{"formula": "HfO2 (hafnia)", "sg": "Pca2_1", "case": "C dopant on an O site next to a Si dopant on a Hf site (C_O–Si_Hf), charge +1, spin 1/2, on the O site with 4 Hf at a mean 2.18 Å, about C1 symmetry, nucleus: Hf with 6 O at 1.99 to 2.28 Å and 1 C at 2.35 Å, 2.35 Å from the atom with the most spin", "xc": "PBEsol on HSE06 geometries", "remark": "the electron may be partly the host's own; the isotropic part lacks core polarization", "¹⁷⁷Hf isotropic hyperfine parameter a_iso [MHz]": -8.07, "dipolar ¹⁷⁷Hf hyperfine coupling constant T (A∥ = a_iso + 2T) [MHz]": -0.61}